Calculated properties

## tetragonal SnO2 (P42/mnm) with 4.17% of the Sn atoms replaced by Bi (1.1×10²¹ cm⁻³), periodic charge-neutral doping, pristine r2SCAN lattice constants, SOC not included
TASK on r2SCAN geometries results
remark: not checked against measurements; its carriers are neither clearly free nor bound
computed average minority-spin in-gap impurity band energy relative to the VBM: 2.17 eV
computed lower edge of the minority-spin impurity band in the gap relative to the VBM: 1.81 eV
computed minority-spin in-gap impurity band maximum above the valence band edge: 2.27 eV
percentage occupancy of the spin-down (minority) impurity band in the gap: 0.0 %
in-gap IB weight on Bi (minority spin, ↓): 32 %
fraction of the minority-spin in-gap impurity band localized on the nearest neighbors of Bi: 47 %

## 4H-SiC (P63mc) with In on 6.25% of the Si sites (3.0×10²¹ cm⁻³), periodic array of neutral dopants, site beside 4 C (hexagonal), at the undoped r2SCAN lattice, site symmetry 3m, no spin-orbit coupling
HSE06 on r2SCAN geometries results
remark: not checked against measurements; another form is close in energy, and other methods may prefer it; its carriers are neither clearly free nor bound; the valence band edge is ill-defined
computed average minority-spin in-gap impurity band energy relative to the VBM: 0.71 eV
computed lower edge of the minority-spin impurity band in the gap relative to the VBM: -0.04 eV
computed minority-spin in-gap impurity band maximum above the valence band edge: 1.20 eV
percentage occupancy of the spin-down (minority) impurity band in the gap: 22 %
in-gap IB weight on In (minority spin, ↓): 22 %
fraction of the minority-spin in-gap impurity band localized on the nearest neighbors of In: 54 %